Simulation summary

MACE-MPA-0 (machine-learned potential) run on SiGe (space group Pmma, no. 51), +1.8% shear deformation between [010] and [100] finished: E_strained − E_unstrained = 0.682 meV per atom, stress in shear = 0.559 GPa
GFN1-xTB (tight binding) run on CdZnGa4O8 (space group C2/m, no. 12), biaxial ε∥ = +0.5%, (001) plane finished: E_strained − E_unstrained = 0.301 meV per atom, mean in-plane normal stress in the tension-positive convention = 0.839 GPa
PET-OMat-S (machine-learned potential) run on CeAgCuGe2 (space group I-4m2), +1% biaxial strain in the (001) plane finished: E_strained − E_unstrained = 1.458 meV per atom, mean in-plane normal stress in the tension-positive convention = 1.244 GPa
MACE-MPA-0 (machine-learned potential) run on FeCoNi (space group Imm2, no. 44), +3% biaxial strain in (001), no Poisson relaxation finished: E_strained − E_unstrained = 23.13 meV per atom, mean in-plane normal stress in the tension-positive convention = 10.34 GPa